Computed values

Compound; Symmetry; Method; Net magnetic moment [μB per atom]
NaMoAl2F6; Fm-3m, no. 225; optB86b-vdW; 0.30